DFT results

| crystal | case | functional | remark | lower bound on the imaginary frequency of the transition state [cm^-1] |
|---|---|---|---|---|
| AlN(10-10) slab whose top Al atoms each carry one NH₂ and whose top N atoms each carry one H | reaction N-AlMeCl* + NH2 → N-AlMe(NH2)* + Cl (ligand's substitution by a radical; following N-H* + AlMe2Cl → N-AlMeCl* + CH4; the grafted Al is bonded to one N and one NH2 of the surface), in-plane supercell area of 0.93 nm² | r2SCAN+rVV10 | so low a frequency is only rough | 103 |
| hydrogen-passivated Ge(100)-2×1 surface with one hydrogen atom on each dimer atom | etch step (*Ge)2(*GeH)Ge(CH3) + HF(g) → (*Ge)2GeF(CH3) + *GeH2 (HF breaking the Ge-Ge dimer bond), simulation cell of 1.28 nm² | r2SCAN+rVV10 | so low a frequency is only rough | 178 |
| Si(100)-(2×1) fully terminated by H–Si–Si–OH dimers, all oriented the same way along the row | reaction O-H* + O-Zr(C5H5)(NMe2)2* → (O)2Zr(C5H5)(NMe2)* + HNMe2 (later ligand exchange; following O-H* + ZrCp(NMe2)3 → O-Zr(C5H5)(NMe2)2* + HNMe2; the grafted Zr is bonded to one O of the surface), in-plane supercell area of 1.18 nm² | r2SCAN+rVV10 | so low a frequency is only rough | 54 |
| hydroxylated α-Al₂O₃(0001), with 15.3 bridging OH per nm² | reaction O-H* + O-Zr(NEtMe)3* → (O)2Zr(NEtMe)2* + HNEtMe (later ligand exchange; following O-H* + Zr(NEtMe)4 → O-Zr(NEtMe)3* + HNEtMe; the grafted Zr is bonded to one O and two OH of the surface), in-plane supercell area of 1.37 nm² | r2SCAN+rVV10 | so low a frequency is only rough | 198 |